Calculated properties

| Formula | Functional | Remark | Result |
|---|---|---|---|
| Ge4As2Te7 (0001) with a Nb2AlC (0001) overlayer | r²SCAN+rVV10 | this method failed a lab check: work of separation | work per unit area to separate the interface into two free surfaces 2.57 J/m² |
| P63/mmc La(0001) on Pnma CaH2(011) | r²SCAN+rVV10 with HSE06 band edges | this method failed a lab check: a barrier's change between two metals on one substrate | electron barrier height 1.03 eV; hole barrier height 3.10 eV |
| cubic GeTe (110) grown on LaYO3 (100) | r²SCAN+rVV10 with HSE06 band edges | - | valence band offset (GeTe relative to LaYO3) 3.74 eV; conduction band offset (GeTe relative to LaYO3) -2.33 eV |
| RuS2 (100) with a Ge (100) overlayer | r²SCAN+rVV10 | - | work per unit area to separate the interface into two free surfaces 1.55 J/m²; closest atomic contact across the interface 2.46 angstrom; interface dipole Δ -0.389 eV |
| hexagonal BN (0001) grown on InP (110) | r²SCAN+rVV10 with HSE06 band edges | - | valence band offset (BN relative to InP) -1.07 eV; conduction band offset (BN relative to InP) 3.06 eV |
| La0.5Bi0.5LuO3/LaLuO3 interface grown on La0.5Bi0.5LuO3(001) | a dielectric-dependent hybrid + spin-orbit coupling | this method failed a lab check: barrier for electrons | conduction band offset (LaLuO3 relative to La0.5Bi0.5LuO3) 2.23 eV |
| P2/c InNbO4(110) on F-43m ZnTe(110) | r²SCAN+rVV10 with HSE06 band edges | - | valence band offset (InNbO4 relative to ZnTe) -2.78 eV; conduction band offset (InNbO4 relative to ZnTe) 0.0502 eV |
| Ca2Sn (001) with a tetragonal YSi2 (101) overlayer | r²SCAN+rVV10 | - | closest atomic contact across the interface 2.72 angstrom; interface dipole Δ 1.87 eV |